First-principles data

r²SCAN run on TmPd2Si in Pnma, (111) surface finished: E_surf = 1.56 J/m²
r²SCAN+rVV10 run on rhombohedral Ba2CuGa in R3m, No. 160 finished: magnetization M = 0.00 μB per atom
r²SCANh run on Sr16Rh8Ta7PO48 in I4/m finished: average volume per atom = 12.2 Å^3/atom
r²SCAN run on monoclinic Nb10C7 in C2/m, No. 12 finished: B_0 = 236 GPa
r²SCAN run on tetragonal diplatinum silicide (Pt2Si) in I4/mmm, No. 139, F interstitial (remark: for that concentration alone) finished: E_b of one added F atom = -0.03 eV
r²SCAN+U run on tetragonal MnSn2O6 in P42/mnm, No. 136 finished: magnetization M = 0.33 μB per atom
an independent-particle absorption spectrum with spin-orbit coupling (r²SCAN, with HSE06's shift) run on trigonal Ba8Bi15PO48 in P312, No. 149, gap: HSE06, wavelength: 589, thickness: 500 finished: calculated blueshift of the optical absorption onset from the electronic band gap, spin–orbit effects included = 0.81 eV, n(589 nm) with SOC = 2.09, birefringence at 589 nm with SOC = 0.095
HSE06+D3 run on monoclinic TiSe15O32 in Cm, No. 8 finished: ΔH_f = -0.79 eV/atom